Task: estimate the TM result for PtRh₂MgB (#123).
Answer: formation energy -0.4 eV per atom

Task: estimate the PET-OMat-S (machine-learned potential) result for TlCu2Bi (Pmmn).
Answer: formation energy 0.2 eV per atom

Task: estimate the PBEsol result for Lu2Pd2PBiO2 (P4mm).
Answer: formation energy -1.8 eV per atom

Task: estimate the PET-MAD-S 1.6 (machine-learned potential) result for Pt₃Ru (#65).
Answer: formation energy 0.1 eV per atom

Task: estimate the r²SCAN result for Sn2C (Fm-3m).
Answer: formation energy 1.5 eV per atom

Q: What does rMS-RPBEl give for NiTi₂B₂ (#127)?
A: The formation energy is -0.7 eV per atom.

Task: estimate the vdW-DF2 result for ordered Ba₀.₅Sr₀.₅ZnSi₀.₅Ge₀.₅ (#156).
Answer: formation energy -0.5 eV per atom

Q: What does MACE-MPA-0 (machine-learned potential) give for SnCoZn₂ (#194)?
A: The formation energy is 0.0 eV per atom.

Task: estimate the PBEsol result for Ag3P11 (Cm).
Answer: formation energy 0.0 eV per atom

Q: What does SCAN give for ScCuSTe (C2/m) (remark: doubtful: it includes the strain energy of another functional's geometry)?
A: The formation energy is -1.2 eV per atom.

Task: estimate the PBEsol result for ZnRhNb (#107).
Answer: formation energy -0.3 eV per atom

Task: estimate the WC result for ordered Mg₀.₂₅Cd₀.₇₅Se₀.₂₅Te₀.₇₅ (#160) (remark: doubtful: it includes the strain energy of another functional's geometry).
Answer: formation energy -0.5 eV per atom

Q: What does HSE06 give for NbPdGe (P-6m2) (remark: doubtful: it includes the strain energy of another functional's geometry)?
A: The formation energy is -0.5 eV per atom.

Task: estimate the PBEsol result for Li₂CaSiSTe₃ (#8).
Answer: formation energy -0.9 eV per atom

Task: estimate the r²SCAN result for AlYCO (#166).
Answer: formation energy -1.9 eV per atom

Task: estimate the SCAN+rVV10 result for Ga7AlAs7P (R3m) (remark: doubtful: it includes the strain energy of another functional's geometry).
Answer: formation energy -0.4 eV per atom

Q: What does r2SCAN+D4 give for HgAu₂SiS₄ (#121) (remark: doubtful: it includes the strain energy of another functional's geometry)?
A: The formation energy is -0.3 eV per atom.

Task: estimate the PBEsol result for Nb₃HfC₂N₂ (#156).
Answer: formation energy -0.7 eV per atom

Task: estimate the r2SCAN+D3(BJ)-ATM result for BiTi₂NaO₆ (#146).
Answer: formation energy -2.7 eV per atom

Task: estimate the optB88-vdW result for Ca4GeTe5 (I4/mmm) (remark: doubtful: it includes the strain energy of another functional's geometry).
Answer: formation energy -1.4 eV per atom

Q: What does SCAN+rVV10 give for SnCdTeO₆ (#149)?
A: The formation energy is -1.5 eV per atom.

Q: What does PET-OMat-S (machine-learned potential) give for MnSn4 (Fmmm)?
A: The formation energy is 0.0 eV per atom.

Task: estimate the PBEsol result for Ga₂CdSe₄ (#111).
Answer: formation energy -0.6 eV per atom

Q: What does PET-OMat-S (machine-learned potential) give for Ag₂SrGeSi (#107)?
A: The formation energy is -0.3 eV per atom.